Calculated properties

WMo₃N₄ (tungsten molybdenum nitride) (space group P-3m1, #164), P_N (next to 6 Mo), 1 out of 16 by WC (remark: doubtful: it includes the strain energy of another functional's geometry) => ΔE_sub 2.32 eV
NiZnAl₄ intermetallic (space group I422, #97), Ag_Zn, 1 out of 4 by r²SCAN+SOC (remark: doubtful: it includes the strain energy of another functional's geometry) => ΔE_sub 0.56 eV